DFT results

NbFe2In (Fm-3m); PET-OMat-S (machine-learned potential); longitudinal sound speed in the polycrystalline material 5.758 km/s; aggregate shear-wave velocity VS 3.179 km/s; ΘD (elastic) 432.8 K
Ta2CSb2 (R-3m), nanosheet, 1L; MS-B86bl (remark: doubtful: it includes the strain energy of another functional's geometry); formation energy -0.33 eV per atom
Pb6S5 (C2/m); PET-MAD-S 1.6 (machine-learned potential) (remark: without LO-TO splitting); highest Γ-point phonon frequency 224 cm-1
NbCrGaC (P63mc), B on the C site, substitution level 1/8; r²SCAN; lattice parameter along the a axis 3.033 angstrom; lattice parameter c 12.84 angstrom; ⟨dNN⟩ (dopant site, 6-fold coordination) 2.123 angstrom; ΔV/V (per-atom volumes) 0.352 %